Relaxed structures from a DFT study of As on Ga's site near the interface of Al2O3 on As-terminated GaAs(001)

They can include metastable forms and reference structures, such as a clean host or a free molecule. Learned potentials proposed many of the starting structures, and made any amorphous part.

A periodic cell (Al112As113Ga95H8O156, charge +2), relaxed in HSE06:
484
Lattice="11.3358 11.3358 0 -11.3358 11.3358 0 -0.0883 -0.3394 31.3893" pbc="T T T"
As -1.69 3.503 0.042
As -1.738 14.822 0.09
As 1.181 6.573 0.29
As -3.795 7.341 0.31
As -7.714 14.879 0.257
As 3.615 14.877 0.266
As 1.125 17.868 0.26
As -3.792 18.692 0.293
As -10.47 11.751 0.373
As 0.863 11.756 0.389
H 0.118 5.495 0.499
H 0.055 16.818 0.519
As -1.015 21.378 0.549
As -1.011 10.03 0.558
As 4.849 10.149 0.743
As -6.471 10.174 0.734
As -4.762 11.945 0.924
As 6.553 11.929 0.921
Ga -2.756 5.306 1.39
Ga -2.691 16.72 1.359
Ga -0.181 2.526 1.618
Ga 2.691 5.236 1.707
Ga -0.165 13.884 1.651
Ga -6.005 13.996 1.741
Ga 5.373 14.039 1.74
Ga 2.719 16.636 1.691
Ga 0.038 8.079 1.822
Ga 0.061 19.433 1.787
Ga -5.441 8.19 1.873
Ga 5.953 8.217 1.883
Ga -8.585 11.023 1.863
Ga 2.752 11.043 1.884
Ga -2.754 10.943 2.078
Ga 8.579 10.97 2.066
As -4.254 15.311 3.002
As 7.071 15.328 2.992
As -1.502 6.698 3.124
As 4.242 6.761 3.095
As -1.46 18.037 3.12
As 4.24 18.093 3.052
As 1.295 3.865 3.169
As 1.454 9.493 3.249
As 1.338 15.207 3.157
As 1.449 20.834 3.249
As -7.218 12.496 3.286
As -1.401 12.507 3.3
As 4.122 12.525 3.276
As 9.933 12.517 3.3
As -4.191 9.548 3.449
As 7.152 9.579 3.467
As -5.682 16.662 4.545
Ga 5.652 16.676 4.505
Ga -0.092 5.311 4.575
Ga -8.655 13.863 4.648
Ga -2.903 13.89 4.642
Ga 8.398 13.931 4.577
Ga -0.038 16.643 4.572
Ga 2.874 19.42 4.624
Ga 0.002 22.32 4.623
Ga -2.79 8.056 4.73
Ga 2.839 8.116 4.701
Ga -5.733 11.031 4.665
Ga 0.006 10.979 4.657
Ga 5.598 11.082 4.666
Ga 2.717 13.893 4.699
Ga -2.756 19.412 4.675
As -1.496 3.94 6.042
As 1.364 6.702 6.021
As -7.12 9.569 6.048
As -4.283 12.438 6.043
As 7.047 12.479 6.038
As -7.129 15.281 6.039
As -1.456 15.268 6.04
As 4.228 15.302 6.005
As 1.404 18.033 6.011
As -4.309 6.694 6.054
As -1.401 9.557 6.068
As 4.209 9.609 6.056
As -9.966 12.404 6.099
As 1.374 12.407 6.091
As -4.291 18.045 6.077
As -1.398 20.892 6.072
Ga 8.473 11.014 7.434
Ga -0.085 2.496 7.46
Ga -2.891 5.321 7.501
Ga 2.775 5.392 7.51
Ga -0.001 8.149 7.483
Ga -5.691 8.162 7.466
Ga 5.58 8.199 7.492
Ga -8.528 10.978 7.49
Ga -2.847 10.988 7.464
Ga 2.792 11.008 7.519
Ga -5.654 13.842 7.482
Ga -0.057 13.818 7.485
Ga 5.618 13.882 7.454
Ga -2.851 16.591 7.522
Ga 2.816 16.665 7.478
Ga 0.028 19.47 7.454
As 1.381 3.89 8.865
As -1.447 6.749 8.874
As 4.213 6.771 8.917
As -4.274 9.58 8.876
As 1.391 9.557 8.904
As 7.072 9.579 8.859
As -7.111 12.44 8.865
As -1.461 12.408 8.903
As 4.235 12.442 8.877
As 9.869 12.409 8.893
As -4.294 15.24 8.932
As 1.381 15.237 8.876
As 7.034 15.246 8.906
As -1.447 18.095 8.855
As 4.218 18.101 8.889
As 1.394 20.889 8.894
Ga -0.046 5.324 10.295
Ga -2.857 8.158 10.309
Ga -5.668 11.03 10.297
Ga -0.045 10.961 10.315
Ga 5.657 11.028 10.296
Ga -8.531 13.832 10.314
Ga -2.869 13.812 10.348
Ga 2.804 13.833 10.317
Ga 8.45 13.827 10.323
Ga -0.049 16.649 10.293
Ga -5.695 16.694 10.334
Ga 5.64 16.694 10.312
Ga -2.856 19.493 10.303
Ga 2.807 19.496 10.336
Ga -0.045 22.296 10.296
Ga 2.79 8.176 10.361
As -1.499 3.95 11.716
As -4.255 6.742 11.738
As 1.376 6.708 11.729
As -7.105 9.623 11.693
As -1.477 9.566 11.746
As 4.235 9.623 11.704
As -9.952 12.376 11.68
As 1.387 12.378 11.689
As -7.114 15.279 11.714
As -1.499 15.291 11.727
As 4.225 15.283 11.709
As 1.374 18.049 11.716
As -4.251 18.082 11.742
As -1.475 20.904 11.735
As -4.26 12.402 11.771
As 7.08 12.401 11.758
Ga -0.092 2.454 13.024
Ga -0.089 13.79 13.032
Ga -0.088 8.089 13.129
Ga -5.653 8.23 13.083
Ga 5.681 8.23 13.092
Ga -5.654 13.906 13.127
Ga 5.68 13.905 13.117
Ga -0.085 19.425 13.119
Ga 2.797 5.317 13.181
Ga -8.508 11.017 13.152
Ga -2.85 10.978 13.239
Ga 2.827 11.02 13.16
Ga 8.484 10.981 13.23
Ga 2.796 16.652 13.17
Ga -2.894 5.333 13.257
Ga -2.894 16.668 13.267
As 1.356 3.771 14.442
As 1.358 15.112 14.443
As 4.291 6.816 14.499
As 1.373 9.502 14.463
As -7.091 12.532 14.499
As 4.248 12.535 14.5
As 4.288 18.153 14.491
As 1.37 20.84 14.459
As -4.309 9.546 14.633
As 7.031 9.549 14.632
As -1.391 12.43 14.559
As 9.946 12.428 14.554
As -1.44 6.732 14.678
As -4.303 15.226 14.701
As 7.034 15.223 14.692
As -1.438 18.073 14.677
Ga -0.117 5.037 15.912
Ga 2.825 8.18 15.91
Ga 0.103 10.97 15.924
Ga -5.684 11.141 15.922
Ga 5.653 11.143 15.921
Ga -0.116 16.377 15.912
Ga 2.825 19.517 15.903
Ga 0.101 22.305 15.922
Ga -8.55 13.837 16.009
Ga 2.788 13.841 16.009
Ga -5.849 16.659 16.035
Ga 5.485 16.656 16.024
Ga -2.805 8.228 16.142
Ga -2.804 13.765 16.111
Ga 8.53 13.765 16.105
Ga -2.802 19.568 16.143
As 1.923 6.071 16.992
As 1.924 17.412 16.99
As -7.658 10.207 17.149
As -1.799 10.184 17.149
As 3.681 10.208 17.151
As 9.537 10.186 17.152
As 3.678 4.371 17.438
As -9.476 11.933 17.405
As 1.863 11.934 17.405
As 3.678 15.712 17.435
As -1.201 3.583 17.512
As -4.282 6.676 17.509
As -1.199 14.924 17.514
As -4.279 18.015 17.512
As -4.308 12.362 17.566
As 7.029 12.364 17.565
H 5.935 13.447 17.748
H -5.402 13.446 17.751
H 1.461 6.346 18.403
H 1.468 17.69 18.402
Al -2.632 5.201 18.585
Al -2.63 16.54 18.589
Al -1.304 9.841 19.412
Al -1.308 21.178 19.416
Al -7.105 10.25 19.496
Al 4.232 10.252 19.498
O -1.597 6.109 19.686
Al -4.947 7.383 19.724
Al 6.391 7.385 19.728
O -1.596 17.445 19.692
O -0.442 8.331 19.946
O -0.444 19.668 19.948
O -6.283 8.715 20
O 5.056 8.718 20.003
O -3.146 4.33 20.146
O -2.932 10.127 20.12
O 8.4 10.128 20.123
O -6.036 11.61 20.09
O 5.301 11.612 20.095
O -3.145 15.667 20.148
O 2.229 7.479 20.237
O -8.771 10.294 20.173
O 2.567 10.297 20.176
O 2.226 18.813 20.241
Al -4.068 11.458 20.277
Al 7.266 11.46 20.285
O -8.61 13.314 20.263
O 2.726 13.315 20.268
Al 1.183 9.066 20.394
O 0.059 10.647 20.419
Al -9.857 11.896 20.411
Al 1.481 11.896 20.415
O -5.859 14.572 20.42
O 5.477 14.573 20.427
Al 1.181 20.4 20.395
O 0.057 21.983 20.419
O -6.212 6.247 20.458
O 5.124 6.248 20.457
O 0.26 1.953 20.608
O 0.36 4.625 20.62
O -3.078 12.93 20.562
O 8.257 12.932 20.565
Al -6.896 13.118 20.573
Al 4.441 13.12 20.58
O 0.261 13.288 20.61
O 0.36 15.96 20.624
Al -7.4 7.541 20.702
Al 3.937 7.543 20.703
O 2.844 4.671 20.81
Al 1.553 5.898 20.791
O -3.596 7.742 20.787
O 7.742 7.742 20.793
Al -4.088 14.398 20.806
Al 7.249 14.4 20.811
O 2.844 16.007 20.817
Al 1.552 17.233 20.8
Al 1.534 3.256 20.935
Al -1.447 4.754 20.913
Al -1.747 7.418 20.906
Al 1.534 14.592 20.941
Al -1.446 16.09 20.918
Al -1.747 18.754 20.913
Al 4.593 4.685 21.131
Al 4.593 16.022 21.138
Al -1.351 1.657 21.285
Al -1.351 12.992 21.283
Al -3.463 9.235 21.849
Al 7.873 9.238 21.853
O -1.642 3.267 22.061
O -1.732 8.897 22.14
O -4.132 10.914 22.109
O 7.204 10.916 22.115
O -1.641 14.6 22.06
O -1.731 20.235 22.143
O -1.597 6.053 22.161
O 1.058 9.043 22.168
O -1.593 17.389 22.167
O 1.057 20.379 22.168
O -9.557 11.944 22.279
O 1.779 11.947 22.285
O -6.936 13.026 22.343
O -7.566 7.716 22.436
O 3.77 7.719 22.437
Al -0.405 10.116 22.374
O 4.4 13.028 22.35
Al -0.404 21.454 22.375
O 1.336 6.362 22.507
O -1.189 11.735 22.497
O 10.148 11.737 22.499
O 1.334 17.698 22.515
O -4.326 14.241 22.582
O 7.011 14.244 22.588
O -6.49 15.848 22.849
O 1.483 3.432 22.88
O 1.479 14.77 22.887
O 4.85 15.85 22.857
Al 2.078 7.91 23.009
O -7.199 10.232 22.973
O 4.133 10.235 22.979
Al -7.927 11.719 23.019
Al 3.407 11.723 23.028
Al 2.078 19.247 23.011
O -4.65 8.52 23.165
O 6.684 8.523 23.167
Al -6.391 8.802 23.266
Al 4.944 8.806 23.268
Al -2.767 3.06 23.409
Al -5.887 13.946 23.43
Al 5.448 13.951 23.436
Al -2.769 14.394 23.404
Al 1.347 1.788 23.555
Al 1.344 13.126 23.56
Al 1.321 5.046 23.684
Al -3.822 11.559 23.735
Al 7.514 11.561 23.742
Al 1.318 16.383 23.695
Al -1.798 5.93 23.88
Al -1.797 17.264 23.887
O -0.137 10.32 24.183
O -2.698 12.881 24.22
O 8.64 12.883 24.223
O -0.133 21.659 24.183
O -2.836 4.506 24.365
O -5.32 12.266 24.354
O 6.016 12.269 24.361
O -2.841 15.84 24.358
O -2.573 7.383 24.457
Al -1.291 11.738 24.508
Al 10.048 11.741 24.51
O -8.596 12.464 24.491
O 2.735 12.468 24.499
O -2.576 18.719 24.456
O -0.03 1.794 24.598
Al 4.608 5.048 24.58
O -0.232 5.349 24.623
O 2.765 5.589 24.579
O -2.679 10.415 24.553
O 8.659 10.417 24.556
O -0.035 13.127 24.601
Al 4.61 16.384 24.589
O -0.234 16.687 24.639
O 2.764 16.922 24.588
O 2.062 8.474 24.668
O 2.064 19.811 24.668
Al -4.588 7.663 24.812
Al 6.746 7.664 24.812
O -6.4 8.234 24.937
O 4.934 8.238 24.938
O -6.353 14.656 24.945
O -5.041 5.931 25.02
O 4.974 14.654 24.951
O -5.047 17.268 25.014
Al -2.211 8.889 25.323
Al -2.21 20.224 25.322
Al 0.782 9.514 25.387
Al 0.784 20.851 25.387
Al -3.827 4.892 25.831
Al -7.845 8.995 25.794
Al 3.488 8.999 25.794
Al -3.834 16.225 25.819
O -7.089 10.59 25.951
O 4.243 10.594 25.955
Al -5.725 11.694 25.981
Al 5.605 11.698 25.987
Al -8.48 11.869 26.171
Al 2.851 11.872 26.18
O -3.749 8.512 26.258
O 7.586 8.513 26.257
O -0.603 8.751 26.285
O -0.602 20.085 26.282
Al -0.01 1.978 26.367
Al -0.506 5.096 26.434
Al 2.735 6.029 26.359
O -9.424 10.339 26.389
O 1.909 10.338 26.39
Al -0.018 13.311 26.369
Al 2.736 17.36 26.368
O 4.147 5.029 26.475
O -1.032 11.856 26.511
O 10.311 11.859 26.506
Al -0.507 16.44 26.457
O 4.153 16.369 26.481
O -2.319 5.601 26.608
O -2.335 16.934 26.598
Al -6.589 14.718 26.715
Al 4.745 14.72 26.722
O 1.707 1.851 26.821
O -6.873 12.847 26.822
O 4.456 12.848 26.831
O 1.693 13.185 26.834
O 1.129 5.615 26.94
O -4.354 11.385 26.917
O 6.974 11.384 26.925
O -0.688 3.459 26.97
O 3.168 7.677 26.957
O -0.702 14.792 26.974
O -4.769 15.178 26.96
O 6.567 15.176 26.961
O 1.136 16.942 26.952
O 3.17 19.011 26.958
Al -3.606 8.392 27.98
Al 7.729 8.402 27.979
Al -0.212 8.688 28.095
Al -0.21 20.025 28.093
Al -1.007 11.653 28.275
Al 10.336 11.66 28.27
Al -2.482 5.637 28.384
O -7.533 14.485 28.413
O 3.79 14.489 28.417
Al -2.496 16.976 28.369
O -3.888 6.729 28.493
O -3.893 18.072 28.492
Al 1.708 2.339 28.56
O -1.916 8.602 28.618
Al -4.389 11.457 28.626
Al 6.94 11.472 28.634
Al 1.697 13.678 28.574
O -1.917 19.944 28.614
O -0.775 5.495 28.71
O 1.041 7.613 28.673
Al 2.956 7.708 28.746
O 0.196 10.342 28.672
Al -6.877 12.727 28.716
Al 4.45 12.735 28.73
Al -4.515 14.9 28.723
Al 6.819 14.905 28.728
O -0.786 16.838 28.673
O 1.042 18.952 28.672
Al 2.961 19.04 28.747
O 0.198 21.679 28.665
O -0.125 1.771 28.754
Al 1.056 5.729 28.85
O -0.149 13.107 28.769
O -2.847 4.012 28.882
O -2.84 15.343 28.88
Al 1.05 17.069 28.874
O -6.186 11.094 28.995
O 5.143 11.099 29.011
O -5.085 13.257 28.98
O 6.244 13.261 28.983
Al -0.795 14.878 29.029
Al -0.768 3.546 29.063
O 1.095 3.893 29.133
O 2.913 5.897 29.052
O -2.535 11.346 29.115
O 8.805 11.357 29.104
O -8.662 12.231 29.071
O 2.663 12.232 29.079
O 1.062 15.227 29.143
O 2.911 17.231 29.064
O -4.218 9.526 29.211
O 7.12 9.531 29.214
O -6.491 7.788 29.291
O 4.843 7.79 29.289
O -8.39 9.425 29.374
O 2.941 9.426 29.379
O -5.657 16.198 29.403
O 5.675 16.198 29.405
Al -9.576 10.747 29.539
Al 3.915 4.495 29.598
Al 1.754 10.749 29.551
Al 3.915 15.828 29.613
Al -5.217 6.574 29.73
Al 6.112 6.575 29.719
Al -6.576 9.543 29.727
Al 4.754 9.544 29.73
Al -2.532 9.722 29.946
Al 8.808 9.739 29.934
H 6.846 11.74 30.855
H -4.509 11.839 30.861

A periodic cell (Al112As113Ga95H8O156, charge +1, net moment 1 μB), relaxed in HSE06:
484
Lattice="11.3358 11.3358 0 -11.3358 11.3358 0 -0.0883 -0.3394 31.3893" pbc="T T T"
As -1.702 3.488 0.035
As -1.7 14.817 0.043
As 1.122 6.534 0.26
As -3.797 7.335 0.308
As -7.717 14.868 0.252
As 3.62 14.874 0.264
As 1.131 17.867 0.257
As -3.783 18.686 0.288
As -10.469 11.749 0.377
As 0.869 11.75 0.383
H 0.05 5.476 0.496
H 0.06 16.814 0.505
As -1.012 21.373 0.549
As -1.012 10.033 0.554
As -6.476 10.161 0.735
As 4.861 10.164 0.733
As -4.771 11.932 0.916
As 6.564 11.939 0.911
Ga -2.699 16.681 1.346
Ga -2.762 5.299 1.389
Ga -0.179 2.532 1.621
Ga -0.159 13.879 1.633
Ga 2.683 5.254 1.679
Ga -5.983 14.007 1.731
Ga 5.377 14.034 1.741
Ga 2.717 16.63 1.692
Ga 0.036 8.075 1.804
Ga 0.057 19.423 1.791
Ga -5.44 8.185 1.876
Ga 5.933 8.211 1.862
Ga -8.581 11.028 1.871
Ga 2.757 11.032 1.88
Ga -2.758 10.949 2.076
Ga 8.578 10.963 2.067
As -4.214 15.29 2.932
As 4.21 6.793 3.01
As 7.07 15.324 2.996
As -1.5 6.693 3.117
As -1.471 18.029 3.112
As 4.238 18.089 3.053
As 1.308 3.864 3.161
As 1.446 9.489 3.244
As 1.334 15.204 3.155
As 1.446 20.834 3.248
As -7.214 12.509 3.283
As -1.398 12.51 3.292
As 4.125 12.517 3.275
As 9.934 12.512 3.297
As -4.192 9.548 3.449
As 7.149 9.562 3.454
As -5.691 16.661 4.518
Ga 5.651 16.674 4.506
Ga -0.081 5.308 4.57
Ga 0.003 10.978 4.64
Ga -2.916 13.907 4.605
Ga 8.4 13.923 4.578
Ga -0.049 16.641 4.568
Ga 2.871 19.419 4.624
Ga -0.002 22.315 4.629
Ga -2.787 8.054 4.723
Ga 2.854 8.097 4.659
Ga -5.734 11.041 4.662
Ga 5.602 11.063 4.661
Ga -8.655 13.862 4.673
Ga 2.716 13.888 4.693
Ga -2.757 19.407 4.689
As -1.492 3.936 6.038
As 1.38 6.694 6.014
As -7.122 9.571 6.046
As 4.213 9.587 6.047
As -4.29 12.457 6.035
As 7.047 12.469 6.035
As -1.471 15.27 6.036
As 4.227 15.298 6.005
As 1.398 18.031 6.01
As -4.307 6.694 6.052
As -1.401 9.558 6.063
As -9.976 12.393 6.097
As 1.373 12.401 6.086
As -7.179 15.242 6.083
As -4.263 18.069 6.093
As -1.397 20.895 6.068
Ga -2.856 10.997 7.448
Ga 8.472 11.006 7.438
Ga 5.618 13.873 7.45
Ga -0.085 2.49 7.463
Ga -2.888 5.316 7.496
Ga 2.766 5.355 7.515
Ga 0.007 8.141 7.466
Ga -5.693 8.163 7.461
Ga 5.609 8.188 7.484
Ga -8.532 10.978 7.492
Ga 2.798 10.993 7.502
Ga -5.692 13.84 7.481
Ga -0.065 13.82 7.47
Ga -2.858 16.616 7.518
Ga 2.811 16.663 7.474
Ga 0.021 19.468 7.455
As 1.357 3.888 8.887
As -1.445 6.748 8.869
As 4.211 6.764 8.903
As -4.275 9.583 8.871
As 1.391 9.552 8.897
As 7.065 9.585 8.872
As -7.112 12.421 8.882
As -1.465 12.407 8.896
As 4.232 12.434 8.873
As 9.865 12.406 8.896
As -4.3 15.238 8.918
As 1.377 15.233 8.873
As 7.034 15.242 8.903
As -1.439 18.088 8.868
As 4.217 18.099 8.887
As 1.392 20.884 8.895
Ga -0.06 5.318 10.305
Ga -2.858 8.158 10.299
Ga 2.795 8.166 10.348
Ga -5.673 11.019 10.305
Ga -0.046 10.958 10.303
Ga 5.658 11.029 10.3
Ga -8.538 13.825 10.313
Ga -2.878 13.816 10.334
Ga 2.801 13.827 10.308
Ga 8.446 13.824 10.324
Ga -0.045 16.648 10.297
Ga -5.698 16.69 10.321
Ga 5.638 16.691 10.308
Ga -2.858 19.491 10.301
Ga 2.804 19.492 10.335
Ga -0.047 22.292 10.296
As -1.511 3.947 11.727
As -4.256 6.74 11.736
As 1.374 6.707 11.727
As -7.107 9.612 11.702
As -1.478 9.565 11.742
As 4.231 9.618 11.703
As -9.956 12.371 11.686
As 1.383 12.374 11.686
As -7.116 15.276 11.711
As -1.502 15.286 11.725
As 4.222 15.279 11.707
As 1.377 18.044 11.723
As -4.255 18.077 11.74
As -1.477 20.9 11.74
As -4.26 12.401 11.768
As 7.076 12.403 11.765
Ga -0.096 2.45 13.026
Ga -0.092 13.786 13.028
Ga -0.088 8.088 13.124
Ga -5.655 8.222 13.087
Ga 5.679 8.225 13.088
Ga -5.657 13.903 13.122
Ga 5.677 13.905 13.12
Ga -0.086 19.422 13.121
Ga 2.795 5.313 13.176
Ga -8.511 11.011 13.154
Ga -2.852 10.978 13.234
Ga 2.824 11.016 13.156
Ga 8.482 10.979 13.231
Ga 2.797 16.647 13.173
Ga -2.902 5.331 13.261
Ga -2.897 16.664 13.262
As 1.353 3.77 14.444
As 1.355 15.107 14.445
As 4.288 6.812 14.5
As 1.369 9.501 14.466
As -7.092 12.529 14.5
As 4.244 12.531 14.502
As 4.288 18.147 14.5
As 1.368 20.836 14.465
As -4.309 9.544 14.633
As 7.027 9.545 14.633
As -1.392 12.427 14.56
As 9.943 12.426 14.559
As -1.442 6.732 14.678
As -4.306 15.222 14.7
As 7.028 15.223 14.701
As -1.44 18.068 14.678
Ga -0.12 5.037 15.912
Ga 2.822 8.177 15.909
Ga 0.1 10.969 15.926
Ga -5.687 11.137 15.922
Ga 5.649 11.138 15.922
Ga -0.118 16.373 15.913
Ga 2.822 19.512 15.908
Ga 0.099 22.304 15.925
Ga -8.552 13.835 16.009
Ga 2.784 13.836 16.011
Ga -5.852 16.654 16.033
Ga 5.482 16.653 16.034
Ga -2.806 8.228 16.142
Ga -2.806 13.764 16.11
Ga 8.528 13.765 16.109
Ga -2.805 19.563 16.141
As 1.921 6.069 16.995
As 1.921 17.405 16.997
As -7.659 10.204 17.153
As -1.801 10.182 17.154
As 3.677 10.204 17.154
As 9.535 10.181 17.153
As 3.675 4.369 17.439
As -9.477 11.931 17.409
As 1.86 11.931 17.41
As 3.675 15.705 17.442
As -1.204 3.586 17.517
As -4.282 6.677 17.514
As -1.204 14.922 17.517
As -4.282 18.013 17.514
As -4.308 12.357 17.568
As 7.028 12.357 17.568
H -5.402 13.44 17.756
H 5.934 13.44 17.757
H 1.459 6.343 18.407
H 1.458 17.679 18.409
Al -2.632 5.204 18.592
Al -2.632 16.54 18.592
Al -1.306 9.841 19.416
Al -1.306 21.176 19.416
Al -7.105 10.252 19.499
Al 4.23 10.252 19.5
O -1.598 6.11 19.695
Al -4.946 7.385 19.729
Al 6.39 7.385 19.729
O -1.598 17.445 19.695
O -0.443 8.331 19.951
O -6.281 8.717 20.005
O 5.054 8.718 20.005
O -0.443 19.667 19.951
O -2.934 10.127 20.124
O 8.402 10.127 20.124
O -6.037 11.612 20.094
O 5.298 11.613 20.094
O -3.147 4.334 20.153
O 2.227 7.479 20.243
O -8.77 10.296 20.178
O 2.565 10.296 20.179
O -3.147 15.669 20.153
O 2.227 18.814 20.243
Al -4.068 11.461 20.278
Al 7.268 11.461 20.277
O -8.61 13.316 20.268
O 2.725 13.316 20.268
Al 1.181 9.066 20.398
O 0.057 10.648 20.42
Al -9.857 11.898 20.412
Al 1.479 11.898 20.412
O -5.858 14.574 20.424
O 5.478 14.574 20.424
Al 1.182 20.402 20.397
O 0.057 21.983 20.419
O -6.213 6.249 20.459
O 5.123 6.249 20.458
O 0.26 1.954 20.609
O 0.359 4.625 20.626
O -3.078 12.933 20.563
O 8.258 12.933 20.563
Al -6.895 13.12 20.577
Al 4.44 13.121 20.577
O 0.26 13.29 20.609
O 0.359 15.961 20.627
Al -7.4 7.543 20.705
Al 3.936 7.543 20.705
O 2.843 4.672 20.817
Al 1.552 5.898 20.8
O -3.595 7.743 20.793
O 7.741 7.743 20.793
Al -4.087 14.399 20.811
Al 7.248 14.399 20.811
O 2.843 16.008 20.818
Al 1.552 17.234 20.801
Al 1.533 3.257 20.943
Al -1.448 4.756 20.922
Al -1.747 7.419 20.916
Al 1.533 14.593 20.944
Al -1.447 16.092 20.921
Al -1.747 18.755 20.916
Al 4.593 4.687 21.136
Al 4.593 16.023 21.137
Al -1.351 1.658 21.285
Al -1.351 12.993 21.285
Al -3.463 9.24 21.853
Al 7.873 9.24 21.852
O -1.642 3.266 22.063
O -1.732 8.9 22.144
O -4.131 10.918 22.113
O 7.204 10.918 22.112
O -1.642 14.602 22.063
O -1.732 20.236 22.143
O -1.595 6.054 22.172
O 1.057 9.044 22.171
O -1.594 17.39 22.171
O 1.057 20.38 22.171
O -9.558 11.948 22.282
O 1.777 11.949 22.283
O -6.935 13.028 22.347
O 4.4 13.029 22.347
O -7.567 7.718 22.439
O 3.769 7.718 22.439
Al -0.405 10.12 22.378
Al -0.405 21.455 22.378
O 1.333 6.362 22.515
O -1.189 11.738 22.499
O 10.146 11.738 22.498
O 1.333 17.698 22.516
O -4.325 14.24 22.587
O 7.011 14.241 22.587
O 1.479 3.435 22.888
O 1.478 14.771 22.889
O -6.485 15.851 22.852
O 4.85 15.851 22.853
Al 2.077 7.91 23.013
O -7.199 10.236 22.967
O 4.136 10.236 22.968
Al -7.929 11.722 23.021
Al 3.407 11.722 23.022
Al 2.077 19.246 23.013
O -4.651 8.525 23.166
O 6.684 8.525 23.165
Al -6.392 8.807 23.268
Al 4.943 8.807 23.267
Al -2.768 3.06 23.41
Al -5.886 13.945 23.436
Al 5.449 13.947 23.436
Al -2.767 14.395 23.409
Al 1.345 1.79 23.562
Al 1.345 13.126 23.564
Al 1.315 5.049 23.699
Al -3.818 11.561 23.739
Al 7.516 11.562 23.739
Al 1.315 16.385 23.699
Al -1.797 5.93 23.893
Al -1.797 17.265 23.892
O -0.133 10.325 24.185
O -2.695 12.883 24.225
O 8.64 12.883 24.224
O -0.133 21.66 24.184
O -2.842 4.507 24.362
O -5.316 12.27 24.358
O 6.019 12.27 24.358
O -2.843 15.842 24.36
O -2.576 7.387 24.457
Al -1.287 11.742 24.521
Al 10.048 11.742 24.518
O -8.596 12.466 24.493
O 2.741 12.466 24.494
O -2.576 18.722 24.456
O -0.031 1.794 24.604
Al 4.608 5.05 24.584
O -0.234 5.356 24.643
O 2.765 5.591 24.583
O -2.676 10.417 24.556
O 8.659 10.417 24.554
O -0.03 13.129 24.608
Al 4.608 16.385 24.586
O -0.234 16.691 24.642
O 2.765 16.927 24.585
O 2.063 8.476 24.669
O 2.063 19.813 24.669
Al -4.589 7.666 24.813
Al 6.747 7.666 24.812
O -6.401 8.24 24.937
O 4.935 8.24 24.937
O -6.362 14.655 24.947
O 4.972 14.654 24.947
O -5.046 5.934 25.016
O -5.046 17.27 25.014
Al -2.212 8.89 25.327
Al -2.211 20.226 25.324
Al 0.784 9.516 25.39
Al 0.784 20.852 25.389
Al -3.834 4.892 25.827
Al -7.847 9.001 25.796
Al 3.489 9.002 25.796
Al -3.834 16.228 25.824
O -7.087 10.595 25.949
O 4.25 10.596 25.951
Al -5.724 11.699 25.986
Al 5.612 11.701 25.988
Al -8.478 11.874 26.175
Al 2.859 11.875 26.177
O -3.752 8.516 26.259
O 7.585 8.517 26.255
O -0.602 8.751 26.285
O -0.602 20.086 26.283
Al -0.013 1.978 26.378
Al 2.739 6.03 26.365
O -9.42 10.341 26.386
O 1.917 10.34 26.386
Al -0.011 13.312 26.382
Al 2.739 17.364 26.368
O 4.154 5.034 26.475
Al -0.508 5.108 26.47
O -1.027 11.852 26.507
O 10.309 11.854 26.505
Al -0.507 16.445 26.468
O 4.154 16.369 26.476
O -2.336 5.606 26.601
O -2.336 16.94 26.598
Al -6.592 14.721 26.718
Al 4.743 14.72 26.719
O 1.708 1.857 26.82
O -6.874 12.85 26.826
O 4.463 12.851 26.828
O 1.71 13.193 26.821
O 1.142 5.611 26.948
O -4.353 11.389 26.922
O 6.983 11.391 26.923
O 1.141 16.946 26.949
O -0.701 3.458 26.97
O 3.172 7.679 26.957
O -0.702 14.795 26.97
O -4.772 15.176 26.958
O 6.563 15.174 26.958
O 3.172 19.014 26.956
Al -3.609 8.399 27.982
Al 7.728 8.401 27.978
Al -0.211 8.687 28.097
Al -0.212 20.023 28.096
Al -1 11.652 28.272
Al 10.335 11.653 28.27
Al -2.495 5.644 28.376
O -7.543 14.489 28.411
O 3.78 14.487 28.414
Al -2.495 16.978 28.372
O -3.897 6.736 28.491
O -3.897 18.071 28.483
Al 1.713 2.345 28.561
O -1.918 8.604 28.615
Al -4.39 11.463 28.633
Al 6.945 11.469 28.633
Al 1.725 13.687 28.561
O -1.918 19.941 28.613
O -0.126 1.767 28.74
O -0.778 5.504 28.659
O 1.045 7.617 28.671
Al 2.962 7.709 28.747
O 0.201 10.341 28.666
Al -6.88 12.732 28.724
Al 4.455 12.733 28.729
O -0.125 13.104 28.737
Al -4.518 14.905 28.725
Al 6.816 14.908 28.727
O -0.779 16.84 28.657
O 1.045 18.954 28.67
Al 2.963 19.044 28.747
O 0.199 21.677 28.663
O -2.851 4.019 28.879
Al 1.056 5.734 28.869
O -2.85 15.353 28.879
Al 1.055 17.072 28.874
O -6.189 11.096 28.996
O 5.148 11.097 28.997
O -5.09 13.262 28.981
O 6.244 13.264 28.98
Al -0.775 14.874 29.039
Al -0.776 3.54 29.053
O 1.082 3.893 29.131
O 2.916 5.9 29.061
O 8.806 11.349 29.105
O -2.528 11.35 29.109
O -8.664 12.231 29.068
O 2.672 12.229 29.069
O 1.078 15.23 29.131
O 2.916 17.235 29.059
O -4.215 9.535 29.211
O 7.118 9.531 29.21
O -6.491 7.794 29.287
O 4.845 7.792 29.286
O -8.393 9.428 29.371
O 2.945 9.428 29.373
O -5.661 16.2 29.4
O 5.671 16.2 29.396
Al -9.579 10.749 29.546
Al 1.758 10.75 29.549
Al 3.914 4.494 29.607
Al 3.912 15.829 29.615
Al -5.223 6.576 29.732
Al 6.114 6.577 29.721
Al -6.582 9.547 29.731
Al 4.759 9.546 29.728
Al -2.529 9.729 29.945
Al 8.803 9.729 29.943
H 6.859 11.766 30.847
H -4.495 11.794 30.852
